DFT results

Compound & Symmetry & Theory & Result \\
\hline
spinel zinc indate & Fd-3m & hybrid DFT (HSE06) & HSE06 Fermi surface complexity factor for electrons 1; minimum eigenvalue of the electron effective mass tensor at the HSE06 level 0.24 m_e; maximum eigenvalue of the electron effective mass tensor at the HSE06 level 0.24 m_e; assured HSE06 conduction-band complexity factor 1; assured m*_DOS,e (HSE06) 0.24 m_e; minimum vertical separation between the two lowest conduction bands near the CBM (HSE06, up to 5 eV) 3.63 eV \\
orthorhombic Ga2GeO5 & Pnnm & hybrid DFT (HSE06) & HSE06 Fermi surface complexity factor for electrons 1; minimum eigenvalue of the electron effective mass tensor at the HSE06 level 0.31 m_e; maximum eigenvalue of the electron effective mass tensor at the HSE06 level 0.34 m_e; min[E_CB2(k) − E_CB1(k)] for k near the CBM (HSE06) 2.75 eV; assured HSE06 conduction-band complexity factor 1; assured m*_DOS,e (HSE06) 0.32 m_e \\
cubic Zn4Se3S & P-43m & hybrid DFT (HSE06) & HSE06 Fermi surface complexity factor for electrons 1; minimum eigenvalue of the electron effective mass tensor at the HSE06 level 0.16 m_e; maximum eigenvalue of the electron effective mass tensor at the HSE06 level 0.16 m_e; min[E_CB2(k) − E_CB1(k)] for k near the CBM (HSE06) 1.17 eV; assured HSE06 conduction-band complexity factor 1; assured m*_DOS,e (HSE06) 0.15 m_e \\
monoclinic Sn3Ca2O8 & C2/m & hybrid DFT (HSE06) & HSE06 Fermi surface complexity factor for electrons 1; minimum eigenvalue of the electron effective mass tensor at the HSE06 level 0.33 m_e; maximum eigenvalue of the electron effective mass tensor at the HSE06 level 0.45 m_e; assured HSE06 conduction-band complexity factor 1; assured m*_DOS,e (HSE06) 0.38 m_e; minimum vertical separation between the two lowest conduction bands near the CBM (HSE06, up to 5 eV) 3.42 eV \\